Calculated properties

Crystal  Symmetry  Case  Theory  Remark  Result
bare cubic TaN(100), distorted  -  surface Ta atom (bonded to 5 N, and to Cl of the adsorbate; 0.7 Å below the adsorbate-free surface's top heavy atom; one of 2 alike) beside intact adsorbed MoCl5, coverage 0.65 per nm²  RPBE ΔSCF on r2SCAN+rVV10 geometries  its lab check passed, but had no case like this; the thin slab distorts; the surface is metastable, as it has a lower form; may be in another magnetic state; the slab is probably too thin, so it may be 0.4 eV off; its calibration, in a metal, may not carry over  Ta 4f7/2 BE (vs. EF, one-point calibration to experiment) 23.90 eV
cobalt  Fm-3m, No. 225  substitutional-interstitial Ti-C pair (Ti on the Co site), supercell size: 108 sites  r2SCAN  not checked against measurements; r2SCAN overstates cobalt's moment  binding energy Eb in the most energetically favorable arrangement identified (positive values indicate attraction) 0.304 eV
TiCl4(ads) → TiCl3(ads) + Cl(ads) on C54 TiSi2(111) (Si termination, N(CH3)2 precoverage 3.7 nm⁻²)  -  supercell area of 1.36 nm²  harmonic transition-state theory on rev-vdW-DF2  this method missed its lab check on clean surfaces' barriers; the surface itself rearranges; the layer rearranges into a higher form than its reference, and a lower one may exist; may be too fast, as any rise to the separated fragments isn't counted  log10(kf/s⁻¹) at 200 °C -2.5; log10(kf/s⁻¹) at 300 °C -0.2; log10(kf/s⁻¹) at 400 °C 1.4; log10 of the reactive uptake coefficient at 300 °C, excluding site blocking by the layer -10.1
SiO2 film on the Si(001) substrate in model 3  -  Si atom (bonded to 4 Si at 2.31 to 2.36 Å; 2.4 Å from the defect's centre; 4.8 Å into the Si from the interface) at a Si vacancy (charge +1; spin moment 1 μB; 3.4 Å into the Si from the interface) in a stack  PBEsol ΔSCF on HSE06 geometries  atoms' shifts narrowly missed their lab check; one small model of the interface; the mean of any spin-split line; atoms move off their sites; the defect has rebonded away from its first site; the frozen core made Si's shifts 12% too large in test molecules  Si 2p core-level shift (CLS) referenced to the same atom in the defect-free cell 0.17 eV
amorphous SiO2 surface bearing 4.1 OH per square nanometre  -  etch step (*O)3SiF + HF(g) + HF(g) → (*O)2SiF2 + *OH + HF(g) (HF breaking the Si-O back bond, with a second HF as the proton's relay), one Si at the site coordinated before the step to F at 1.59 Å and O at 1.60, 1.62 and 1.63 Å, 1.45 nm² simulation cell  r2SCAN+rVV10  not checked against measurements; a better way to the gas may need less; one patch of a glass that a learned potential made; one site of one small amorphous model; the reference surface relaxed to a lower form; the surface is metastable, as it has a lower form  E_des of the gaseous product 0.47 eV
(001)-oriented polar orthorhombic Hf0.5Zr0.5O2 (space group Pca2_1) between short-circuited (110)-oriented tungsten electrodes  -  8 cation planes thick, ordered alloy, bcc W strained to fit the film, abrupt single-domain model, polarization counted from cubic fluorite, with 1/6 O removed for each outermost cation at its top interface, at the bottom electrode  RPBE on r2SCAN+rVV10 geometries  the same calculation in r2SCAN+rVV10 missed its lab check; includes any change in the interface's bonding  change in the interfacial barrier EC − EF on ferroelectric switching (P away from minus toward the electrode) -0.46 eV
amorphous In-Ga oxide (In:Ga = 2:1)  -  O atom (bonded to 2 In and 2 Ga; 3.07 Å from the defect) at an O vacancy (charge 0; the missing O was bonded to 4 In; nearest metals In at 1.7 Å, In at 1.9 Å, In at 2.3 Å, In at 2.4 Å and Ga at 3.5 Å)  LAK on r2SCAN geometries  such values missed their lab check; a learned potential made the glass; it may ionize in a larger cell  C_Q (e²qQ/h) of ¹⁷O 2.18 MHz
V_O with added S near the a-HfO2/a-InGaZnO4 interface  -  within non-crystalline HfO2, 0.0 Å from interface no. 1  TASK  one site in one model; shallow levels aren't counted; the defect moves or rebonds away from this site; includes a wider rearrangement of the stack; a more oxidized form may be more stable  equilibrium charge state for EF = E_VBM of a-InGaZnO4 6 e; thermodynamically stable charge state for EF at the a-InGaZnO4 CBM 0.00 e